## MnSi2 (space group I4/mcm), As substituting for Si, 1 in 16
r2SCAN+rVV10 results
D(E) averaged from about 0.4 eV below to about 0.4 eV above E<sub>F</sub>: 0.562 states/eV per atom

## trigonal TiMo<sub>3</sub>CN<sub>3</sub> (space group P3m1), C-site P, 1 in 4
PBE results
D(E) averaged from about 0.4 eV below to about 0.4 eV above E<sub>F</sub>: 0.375 states/eV per atom